Calculated properties

At the HSE06 level, F on N's site with added H near the interface of Al2O3 on GaN(0001) (4.7 Å into the GaN from interface 1, the Ga face, (0001), of GaN against Al2O3) (remark: one site in one model; not checked against measurements) shows a binding energy (bound if positive) versus interstitial H at a depth of 5.1 Å in GaN, Fermi energy at mid-gap of GaN of 0.06 eV and a H binding energy, interstitial reference 5.1 Å into the GaN (positive = bound), n-type limit with EF at the GaN CBM of 1.34 eV.